{"compound": "a free-standing (-111) film of 6 cation layers cut from monoclinic (P21/c) Hf0.5Zr0.5O2", "system": "Hf and Zr in alternate planes, with 2 H2O taken up on each face, doped with 1 Sr for Hf and 1 O vacancy per 44 Å² cell, dopants in the outermost cation layer at the face with the higher vacuum level before doping", "method": "PBEsol on r²SCAN+rVV10 geometries", "remark": "the same calculation in r2SCAN+rVV10 missed its lab check", "segregation energy from the film center, negative if favorable [eV per Sr]": -1.963}